the aqueous cleavage of the Ti-O bond of Ti(OH)3-OTi(OH)3 (a cluster model of TiO2) by H3PO4, 2 further explicit waters, etchant at 1 mol/L, a path on which the metal first binds the new group
functional: ωB97M-V/C-PCM//B3LYP-D4
remark: this method missed its lab check; includes the metal's uptake of water; the metal may hold too few waters; forms with a further bridge, which can be much lower, were left out
relative Gibbs energy of the pre-reactive complex (25 °C, separated reactants as zero): -26.0 kJ/mol
Gibbs energy of activation Δ‡G for TS1 measured from the isolated reactants (formation of the Ti-O bond, 25 °C): -30.7 kJ/mol
relative Gibbs energy ΔG of the intermediate (bond uncleaved, incoming non-water group bound to the metal, 25 °C, separated reactants as zero): -47.1 kJ/mol
relative free energy of TS2 at 25 °C (Ti-O cleavage, separated reactants taken as zero): 3.9 kJ/mol
free energy of the product complex with respect to the isolated reactants at 25 °C: -21.5 kJ/mol

fivefold site on the (100) surface of ScF₃, ligand transfer F* + TiCl4 → Cl* + TiFCl3, which hands Cl to a top Sc atom (originally bonded to 5 F), periodic surface cell, 1.62 nm² in area
functional: rev-vdW-DF2//r2SCAN+rVV10
remark: not checked against measurements
energy of the lowest-energy bound state located relative to the separated reactants: -1.41 eV
reaction energy from the most strongly bound state found to the separated products: 1.34 eV

Al₂O₃/Al₀.₂₅Ga₀.₇₅N(0001) stack, N dangling bond (backed by three Al) (charge +1; spin moment 2 μB; 1.3 Å into the Al0.25Ga0.75N from the interface at the N face (000-1) of Al0.25Ga0.75N; nearest its centre are N at 0.0 Å, Al at 1.9 Å and Al at 1.9 Å) in a stack
functional: PBEsol on HSE06 geometries
remark: atoms' shifts narrowly missed their lab check; one small model of the interface; the glass has partly ordered
initial-state shift in the 1s binding energy of one nitrogen atom caused by the defect centered 0.0 Å away: 0.62 eV
initial-state ΔBE(Al 2p) due to the defect (avg. of 2 atoms, lower ΔBE of 2 site types 1.9 Å from defect center): 0.12 eV
defect-induced Al 2p BE shift without final-state effects (one atom 1.9 Å from the defect center, higher signed value of the 2 site types there): 0.18 eV
initial-state shift in the 2p binding energy of one aluminum atom caused by the defect centered 2.8 Å away: 0.27 eV
change in N 1s binding energy on introducing the defect (initial-state model, 3-atom average at 2.9 Å from the defect centre): 0.32 eV
change in N 1s binding energy on introducing the defect (initial-state model, 2-atom average at 3.1 Å from the defect centre): 0.21 eV

NiSi (Pnma), Al-C pair (Al on Si's site and C off-centre on a vacant Ni site), MnP type structure, 96-site supercell, 4.13 Å apart, on lattice sites 3.48 Å apart, sharing 1 host neighbour, C beside 4 Si and 1 Ni
functional: r2SCAN
remark: not checked against measurements; may include binding to the vacancy beside C; the interaction reaches far, so further shells and periodic images may matter
binding energy E_b (positive values indicate an attractive interaction): 0.094 eV

ZrSiO4 (I41/amd), F on O's site next to La on Zr's site, charge -1, spin 1/2, about Cs symmetry, nucleus: O with 1 Si at 1.60 Å and 2 Zr at 2.14 to 2.21 Å, 2.14 Å from the atom with the most spin
functional: DD-PBE0 on HSE06 geometries
remark: this charge is never the stable one
isotropic part of the ¹⁷O hyperfine tensor: 6.38 MHz
¹⁷O dipolar hyperfine coupling T (A∥ = a_iso + 2T): -2.47 MHz
Voronoi spin population of the atom: 0.045 electrons

fluorine-terminated rutile SnO₂(110) at 9.3 F nm⁻², reaction Sn(OCH3)* + F* + CH3OH(g) → Sn(OCH3)2* + HF(g) at a top Sn atom (originally bonded to 5 O and 1 F), periodic surface cell, 1.29 nm² in area
functional: HSE06-D3(BJ)//r2SCAN+rVV10
remark: not checked against measurements; a state may be metastable; sensitive to the slab's thickness
energy change on ligand uptake: 1.69 eV

splitting of surface-bound TaCl₅ into adsorbed TaCl₄ and one chlorine adatom on the aluminum-terminated (110) face of Al₃Ta precovered with 4.3 iodine atoms per square nanometer, slab area 1.4 × 10⁻¹⁴ cm² per cell
functional: optB88-vdW//rev-vdW-DF2
remark: the same calculation in rev-vdW-DF2 missed its lab check on clean surfaces' barriers; any barrier to entering the layer is left out
E_TS − E(gas-phase reactant): -0.36 eV

(110)-oriented NiF₂ surface, reaction Ni* + TMEDA(g) → Ni(TMEDA)* (TMEDA = tetramethylethylenediamine) at a top Ni atom (originally bonded to 5 F), periodic surface cell, 1.20 nm² in area
functional: RPBE//r2SCAN+rVV10
remark: not checked against measurements
energy change on ligand uptake: -0.60 eV

amorphous InGaZnO₄ with 6.9 OH/nm², band of the Ga-O stretch of OH bonded to Ga (one mode per cell) at the reacting site after the step O-AlCl2* + H2O → O-AlCl(OH)* + HCl (earlier: AlCl3 monomer binds at O-H and loses Cl as HCl), computational cell 1.2 nm² in area
functional: PBEsol
remark: not checked against measurements; one small patch, and a learned potential made the glass; the product may have lower forms; rough, from few k-points
I_IR per cell (in-plane, x + y): 180 km/mol

CH₃CHNH_ads on platinum (111)
functional: rev-vdW-DF2
smallest bond length between C of the adsorbate and Pt of the surface: 2.08 angstrom
smallest bond length between N of the adsorbate and Pt of the surface: 2.08 angstrom
maximum C-H bond length within the adsorbate: 1.11 angstrom
C-C bond length of the adsorbed species: 1.51 angstrom
internal C-N bond length of the adsorbate: 1.46 angstrom
internal N-H bond length of the adsorbate: 1.03 angstrom

monoclinic HfO2(001) on amorphous SiO2, O atom (bonded to 2 Si at 1.75 Å and 1 Hf at 2.19 Å; 4.4 Å from the defect's centre; 0.3 Å into the amorphous SiO2 from the interface) at an O vacancy (charge +2; 1.9 Å into the amorphous SiO2 from the interface) in a stack
functional: r2SCAN ΔSCF on HSE06 geometries
remark: atoms' shifts narrowly missed their lab check; one small model of the interface; includes a wider rearrangement of the stack
E_B(O 1s, with defect) − E_B(O 1s, same atom without defect): 2.12 eV

RuAl (Pm-3m), adsorbed atomic F on the (110) surface, unreconstructed, with the step along [1-11], on the vicinal (5 4 -1) surface with terraces 10.9 Å wide, one F per 10.3 Å of step, with F at the step, bonded to 1 Al of the step's edge and 1 Ru of the step's edge
functional: PBEsol
remark: converged only to about 0.04 eV
Δφ relative to the clean surface, minimum of its 2 distinct values: 0.19 eV
ΔΦ vs. clean surface, maximum of 2 distinct values: 0.21 eV

amorphous In-Ga-Zn oxide (In:Ga:Zn = 1:2:1), O atom (bonded to 1 In, 1 Ga and 1 Zn; 2.03 Å from the defect) at interstitial H (charge -1; as a hydroxyl; nearest metals Zn at 2.2 Å, Ga at 2.2 Å, In at 2.7 Å, Zn at 2.8 Å and Ga at 3.1 Å)
functional: r2SCAN
remark: not checked against measurements; a learned potential made the glass; metals trap two of the electrons, and in HSE06 such forms are almost never as stable as charge +1; without the cell's charged background, about 0.2 eV higher per unit of positive charge; with the core hole its sign may differ
O 1s XPS binding energy shift (initial-state approximation) referenced to the mean of all O sites in the defect-free film: -0.11 eV
change in the atom's initial-state O 1s binding energy on introducing the defect: 0.20 eV

amorphous InZnO_x (In/Zn = 2/1), O atom (bonded to 3 In; 2.93 Å from the defect) at an O vacancy holding one H (charge +1; as H on metal; the missing O was bonded to 2 In and 2 Zn; nearest metals Zn at 1.8 Å, Zn at 2.0 Å, In at 2.1 Å, In at 3.0 Å and In at 3.7 Å)
functional: r2SCAN
remark: not checked against measurements; a learned potential made the glass; includes a lasting rearrangement of the glass; without the cell's charged background, about 0.2 eV higher per unit of positive charge; with the core hole its sign may differ
O 1s XPS binding energy shift (initial-state approximation) referenced to the mean of all O sites in the defect-free film: 0.17 eV
change in the atom's initial-state O 1s binding energy on introducing the defect: -0.04 eV

SiBr₃Cl* dissociation to SiBr₃* and Cl* on Mo/Si-terminated t-MoSi₂(110)
functional: rev-vdW-DF2
remark: this method missed its lab check; the barrier may be too low, as DFT didn't follow the whole path
reaction barrier measured from the adsorbed reactant: 0.41 eV
E_TS − E(gas-phase reactant): -2.07 eV

H-terminated Ge(111) (one H per surface Ge atom), etch step (*Ge)SiI3 + H2O(g) → *GeH + SiI3(OH)(g) (H2O breaking the last Si-Ge back bond), simulation box with 1.25 nm² in-plane area
functional: transition-state theory on HSE06-D3(BJ)//r2SCAN+rVV10 with a ωB97M-V cluster correction
remark: r2SCAN+rVV10 missed its lab check on barriers
log10 of the rate of passage through the TS in s⁻¹ per free site from the gas-phase reactant at 1 Torr and 25 °C: -26.3
log10 of the rate of passage through the TS in s⁻¹ per free site from the gas-phase reactant at 1 Torr and 250 °C: -14.1
log10 of the rate of passage through the TS in s⁻¹ per free site from the gas-phase reactant at 1 Torr and 600 °C: -7.5
log10 k (k in s⁻¹, reaction from the adsorbed state, 25 °C): -20.7
log10 k (k in s⁻¹, reaction from the adsorbed state, 250 °C): -7.4